the gas-phase dissociative electron attachment e⁻ + TeH(iPr) → TeH + iPr⁻ was studied in r²SCAN-D4//ωB97X-D3(BJ) (remark: not checked against measurements), where its 0 K thermochemical limit for the reaction equals 2.25 eV.
An S atom (in C2H5S; bonded to C, and to 2 Hf of the surface) of reacted EtSH (split into C2H5S (on Hf) and H (on O)) on bare monoclinic HfO2(001) (coverage 0.95 per nm²) was studied in PBEsol ΔSCF on r²SCAN+rVV10 geometries (remark: its lab check passed, but had no case like this; the surface is metastable, as it has a lower form; other products may be lower), where its S 2p3/2 BE (vs. E_vac of the adsorbate-free surface, one-point calibration to experiment) equals 167.44 eV.
Substitutional Al on the Mo site in molybdenite (MoS2) (P6_3/mmc, No. 194) was studied in DD-RSH-CAM (remark: a lower state may be missing; this method missed its lab check), where its lowest value of q among the stable charge states equals -2 e.
An O self-interstitial in GaInO4Zn (P2/m, No. 10) (cation-ordered structure, lowest-energy configuration for each charge state) was studied in r2SCAN meta-GGA (remark: not checked against measurements), where its lowest eigenvalue of the elastic dipole tensor in charge state -2, with the Fermi level at the VBM (positive for lattice expansion) equals -2.1 eV, its median eigenvalue of Pij for q = -2 and EF = Ev (positive = lattice expansion) equals 9.8 eV and its elastic dipole tensor, max. principal value (q = -2, EF at VBM, > 0 for expansion) equals 14.7 eV.
the reaction Mo((CH3)3CN)2(N(CH3)2)2(g) + 8/3 O3(g) → Mo(s) + 2 CH3C(CH2)CH3(g) + 4 CO2(g) + 7 H2(g) + 2 N2(g) was studied in rev-vdW-DF2 (remark: this method missed its lab check, putting depositions too far uphill), where its electronic energy of reaction equals -15.53 eV, its ΔG_rxn (200 °C, each gas at 1 bar) equals -24.21 eV, its ΔG_rxn (300 °C, each gas at 1 bar) equals -25.70 eV and its ΔG_rxn (400 °C, each gas at 1 bar) equals -27.20 eV.
An In atom (neighbours O at 2.05, 2.12, 2.14 and 2.32 Å; nearest metal Zn at 3.21 Å; 1.99 Å from the defect) with the most spin in its sphere at an O vacancy (charge +1; the missing O was bonded to 3 In and 1 Zn; nearest metals In at 2.0 Å, In at 2.3 Å, Zn at 2.4 Å, In at 2.4 Å and Zn at 3.2 Å) in amorphous In-Ga-Zn-O (In:Ga:Zn = 4:1:1) was studied in LAK on r²SCAN geometries (remark: not checked against measurements; a learned potential made the glass; it may ionize in a larger cell; the isotropic part lacks core polarization; this form is never the stable one in HSE06), where its isotropic hyperfine interaction with the indium-115 nucleus equals 2780 MHz, its A_min(¹¹⁵In) (hyperfine principal value of smallest magnitude) equals 2696 MHz, its principal value of A(¹¹⁵In) with the second-largest magnitude equals 2699 MHz and its principal ¹¹⁵In hyperfine coupling constant of greatest magnitude equals 2945 MHz.
tBuCOOH adsorbed on amorphous SiO2 with 4.1 OH per nm² (non-dissociative adsorption, θ = 0.69 nm⁻²) was studied in HSE06-D3//r²SCAN+rVV10 (remark: the same calculation in r2SCAN+rVV10 missed its lab check; one small patch, and a learned potential made the glass; the surface is metastable, as it has a lower form), where its adsorption energy E_ads (negative = exothermic) equals -1.36 eV.
(1-ethyl-1,4-cyclohexadiene)(ethylbenzene)ruthenium adsorbed on a full inhibitor layer of ethanol (bound by EtOH → C2H5O* + ½ H2; 6.7 per nm²), less one molecule per cell, on clean TiN(100) surface (simulation cell cross-section 1.78 nm²) was studied in rev-vdW-DF2//r²SCAN+rVV10 (remark: not checked against measurements; its electronic state is in doubt), where its adsorption energy for molecular (undissociated) adsorption, negative if favourable equals -0.66 eV.
the reaction cyclo[CH2CH2CH2CHCH]* → cyclo[CH2CH2CHCHCH]* + H* on Ir(211) was studied in harmonic transition-state theory on RPBE//rev-vdW-DF2, where its base-10 logarithm of the forward reaction rate constant in s⁻¹ at 200 °C equals 11.1, its base-10 logarithm of the forward reaction rate constant in s⁻¹ at 300 °C equals 11.5, its base-10 logarithm of the forward reaction rate constant in s⁻¹ at 400 °C equals 11.8, its common logarithm of the rate constant of the back reaction in s⁻¹ per site, at 300 °C and unit coverages equals 5.7 and its log10 of the fraction of gas-phase collisions with the surface that lead to reaction at 300 °C equals 0.0.
Within scalar-relativistic r²SCAN, an isolated pair of neutral Co and Pd atoms (lowest electronic state found) is found to have an energy of the highest occupied orbital at an internuclear distance of 0.3 Å of -5.08 eV, an energy of the highest occupied orbital at an internuclear distance of 0.35 Å of -5.68 eV, an energy of the highest occupied orbital at an internuclear distance of 0.4 Å of -5.90 eV, an energy of the highest occupied orbital at an internuclear distance of 0.45 Å of -5.46 eV, an energy of the highest occupied orbital at an internuclear distance of 0.5 Å of -4.58 eV and an energy of the highest occupied orbital at an internuclear distance of 0.6 Å of -4.60 eV.
Within r²SCAN+rVV10, the reaction Ge2H6(g) → Ge2H5* + H* (dissociative adsorption) at neighbouring atoms of two dimers in one row (bare Si and bare Si) on clean Si(001)-2×1 (2.36 nm² cell) is found to have a TS distance between the Ge and Si atoms that become bonded of 3.16 Å, a TS distance between the H and Si atoms that become bonded of 1.84 Å, a R(Ge-H) in the transition-state geometry, bond broken of 1.67 Å and a νi(TS), lower bound of 81 1/cm.
gaseous tmeda (name: tetramethylethylenediamine) was studied in binary-encounter-Bethe (BEB) theory on Hartree-Fock orbitals with an ωB97M-V threshold (remark: not checked against measurements), where its electron ionization (EI) cross-section peak energy equals 77 eV.
Within RPBE at r²SCAN's lattice, the complex formed by a substitutional B atom and a substitutional Ge atom in diamond (C) (charge +1, C3v symmetry, atom: the defect's B, with 3 C and 1 Ge as neighbours) is found to have a largest wavenumber from the one-atom partial Hessian (rest of the lattice frozen) of 1028 1/cm.
Within r2SCAN meta-GGA, AlY2 (Pnma, No. 62) (at the r2SCAN equilibrium geometry, lattice constants ordered b < a < c) is found to have a Sharvin conductance per unit area through the (001) plane of 0.320 ×10¹⁵ S/m², a Sharvin conductance per unit area through the (100) plane of 0.318 ×10¹⁵ S/m², a Sharvin conductance per unit area through the (010) plane of 0.243 ×10¹⁵ S/m², a Sharvin conductance per unit area through the (110) plane of 0.283 ×10¹⁵ S/m², a Sharvin conductance per unit area through the (101) plane of 0.304 ×10¹⁵ S/m² and a Sharvin conductance per unit area through the (011) plane of 0.275 ×10¹⁵ S/m².
rock-salt AlN doped with 8.33 at.% La (cation basis) (σ = 0, single SQS configuration, Al44La4N48) was studied in r²SCAN+rVV10 (remark: this method missed its lab check), where its relative energy with respect to the wurtzite phase equals 446.2 meV per formula unit.
a neutral Li atom interacting with a neutral Cr atom in vacuum (energy: CM frame, scattering: classical, potential: repulsive part, state: lowest found) was studied in scalar-relativistic MP2 (remark: not checked against measurements; less sure, as one determinant describes the pair poorly), where its σMT(E = 100 eV) equals 1.53 Å², its σMT(E = 300 eV) equals 0.740 Å², its σMT(E = 1000 eV) equals 0.297 Å² and its σMT(E = 3000 eV) equals 0.109 Å².
the gas-phase reaction SiH3(OiPr) → SiH3(OH) + propene was studied in PBE0-D3(BJ) (remark: not checked against measurements), where its reaction enthalpy ΔHr at T = 298 K equals 70.0 kJ mol⁻¹ and its reaction entropy at a temperature of 298 K and a pressure of 1 bar equals 163 J/(mol K).
(O2)_i in a-InZnO (In:Zn = 1:1) (at a site beside a void where it rests at charge 0 as a triplet O2 molecule, with O bonded to In at 2.60 Å, and O bonded to Zn at 2.29 Å, Zn at 2.40 Å) was studied in HISS (remark: a learned potential made the glass; not checked against measurements, and a related check on crystals missed; one site in one model), where its trap depth Ec − Et (0/2−) equals 1.02 eV.
the fourth transition state in the aqueous cleavage of the Si-O bond of Si(NH2)3-OSiH3 (a cluster model of silicon oxynitride) by acid hydrolysis with H3O⁺ (3 further explicit waters, etchant at 1 mol/L, associative path; at this point: 2 H transfers) was studied in ωB97M-V/SMD//B3LYP-D4, where its Wiberg bond order (WBO) of the silicon–oxygen bond to the leaving group equals 0.38, its net atomic charge of the silicon centre from intrinsic atomic orbitals equals 1.76 e and its IAO charge on the leaving O equals -0.85 e.
the reaction ScI3* + AlH2* → AlH2I* + ScI2* on Al/Sc-terminated Al3Sc(111) was studied in harmonic transition-state theory on rev-vdW-DF2 (remark: this method missed its lab check on barriers), where its log10 of the forward rate constant in site⁻¹ s⁻¹ at 200 °C and unit coverages equals -1.8, its log10 of the forward rate constant in site⁻¹ s⁻¹ at 300 °C and unit coverages equals 0.7, its log10 of the forward rate constant in site⁻¹ s⁻¹ at 400 °C and unit coverages equals 2.4 and its common logarithm of the rate constant of the back reaction in s⁻¹ per site, at 300 °C and unit coverages equals 10.0.
Within ωB97M-V/SMD//B3LYP-D4, the aqueous cleavage of the Zr-O bond of Zr(OH)2F-OZr(OH)3 (a cluster model of ZrO2) by HF (3 further explicit waters, etchant at 1 mol/L, a path on which the metal first binds the new group) (remark: this method missed its lab check; another path, with a much lower barrier, may be taken instead; the metal has fewer neighbors than in many solids, so may react far more easily than its film; the metal may hold too few waters; ωB97M-V's barriers on metals are below measured ones; forms with a further bridge, which can be much lower, were left out) is found to have a gas-phase electronic contribution to ΔG‡ at 25 °C of 24.2 kJ mol⁻¹, a continuum solvation contribution to the Gibbs energy of activation at 25 °C of 30.3 kJ mol⁻¹, a zero-point energy contribution to the Gibbs free energy of activation at 25 °C of -15.8 kJ mol⁻¹, a finite-temperature enthalpy correction to the Gibbs free energy barrier (without ZPVE) at 25 °C of 2.1 kJ mol⁻¹ and a -TΔS term in the Gibbs free energy barrier at 25 °C of -5.1 kJ mol⁻¹.
Within r²SCAN-D4//ωB97X-D3(BJ), the vapor-phase elimination of atomic F from VF3 to give VF2 (remark: not checked against measurements) is found to have a BDE at 0 K of 5.38 eV.
gamma-AlTi ((111) single crystal, transport along [1-10], fully diffuse surface scattering (p = 0)) was studied in r²SCAN + a Boltzmann size-effect model (remark: not checked against measurements; its bulk resistivity comes from a calculation that missed its lab check), where its 295 K resistivity of a square nanowire, 5 nm × 5 nm cross-section equals 28.9 micro-ohm cm, its 295 K resistivity of a square nanowire, 10 nm × 10 nm cross-section equals 21.4 micro-ohm cm and its 295 K resistivity of a square nanowire, 20 nm × 20 nm cross-section equals 17.6 micro-ohm cm.
Within RPBE//rev-vdW-DF2, Al(acac)(CH3)2* → Al(CH3)2* + acac* on the Al/Co-terminated CoAl(110) surface (acac: acetylacetonate) (remark: this method puts whole depositions too far uphill) is found to have an energy change of the surface reaction, each species adsorbed on its own of 0.33 eV.